SnCd2SiP4 in I-4; HSE06 with spin-orbit coupling where it matters, at 300 K; m*_DOS,h (HSE06): 0.84 m₀
In4CdCu in P4/mcc; r2SCAN; magnetic moment: 0.0 μB per atom
chalcopyrite AlCuS2 in I-42d; r2SCAN (remark: no self-trapped carrier was found); self-trapping energy of the hole polaron: 0.00 eV
stannite SnZnAg2S4; r2SCAN+rVV10; cell volume per atom: 23 Å3/atom
W3V3Si2 in R32; r2SCAN; magnetic moment: 0.0 μB per atom
double perovskite MnMgLa2O6; r2SCAN+U; crystallographic density D_x: 6.43 g cm⁻³; signed distance to the hull of all other phases (positive above): -77 meV/atom
PdNdP in P6_3/mmc, O_i center; r2SCAN (remark: 4f moments left out); binding energy of a single interstitial O atom: 3.04 eV; V(host + one O atom) − V(host): 7.5 Å3; change in total magnetization of the cell upon insertion of one O atom: 0.00 Bohr magnetons
Sn2CuCoZr2(100) slab in I-42d; r2SCAN (remark: on (100), C next to Co, H to Co and Zr); r2SCAN energy of CH4 fragments coadsorbed on neighboring sites: -0.40 eV
SrMo6Te6 in P-6; r2SCAN; magnetic moment: 0.0 μB per atom
Zr7N8 in C2/m; r2SCAN+rVV10; magnetic moment: 0.0 μB per atom
BaZnCO3F2 in P6_3/m; an estimate of Ce³⁺'s light (r2SCAN+U ΔSCF and a learned potential's force constants); estimated Stokes shift of the Ce³⁺ emission: 0.42 eV; est. emission FWHM per band (Ce³⁺ doublet, 300 K): 254 meV
Ce4AsS3 in I4/mmm; r2SCAN+rVV10; elongation of the Wulff shape: 1.05; flatness of the crystal's equilibrium form: 1; area-weighted mean surface energy from the Wulff construction: 0.94 J m-2; 5 nm particle formation energy: -1.989 eV per atom; sphericity of the equilibrium crystal shape: 0.84; contribution of {001} to the surface area of the equilibrium crystal shape (ECS): 25 %
Cu4Ni3Hf2 in C2/m; r2SCAN; magnetic moment: 0.0 μB per atom
GaSr2Si in Amm2; r2SCAN+rVV10; enthalpy of formation: -0.6 eV per atom
Ba4TiIrO8 in Cmmm; HSE06; calculated band gap E_g: 1.4 eV
GaCoGe2 in Cmcm, Bi as a dilute alloying solute; r2SCAN; bismuth heat of solution: 1.63 eV; enthalpy of solution of Bi at saturation: 1.63 eV; relaxation volume of the Bi solute: 15.7 Å3